Computed values

compound	space group	case	functional	remark	¹⁷O quadrupole coupling constant [MHz]	net spin within the atom's Voronoi cell [electrons]
monoclinic hafnium oxide	P2<sub>1</sub>/c, monoclinic	vacancy-In pair (V<sub>O</sub>–In<sub>Hf</sub>), charge 0, spin 1/2, on the O site with 3 Hf at a mean 2.08 Å, about C1 symmetry, nucleus: O with 2 Hf at 2.01 to 2.09 Å and 1 In at 2.12 Å, 2.12 Å from the atom with the most spin	r2SCAN on HSE06 geometries	this charge is never the stable one	-2.51	0.053
InGaZnO4	P2/m	Ir on Ga's site, Ga and Zn ordered in rows, charge +3, spin 1/2, about Cs symmetry, nucleus: O with 1 Ir at 1.92 Å and 3 In at 2.30 to 2.33 Å, 1.92 Å from the atom with the most spin	r2SCAN on HSE06 geometries	-	-5.20	0.100